{"formula": "dangling bond on oxygen bridging two hafnium atoms, with hydrogen introduced, near the interface of an amorphous HfO2 film on a single layer of WSe2", "case": "1.1 Å into the amorphous HfO2 from interface 1", "xc": "r2SCAN+rVV10", "remark": "one site in one model; shallow levels aren't counted; a lower structure may be missing", "stable charge across the gap of monolayer WSe2 [e]": 0.00}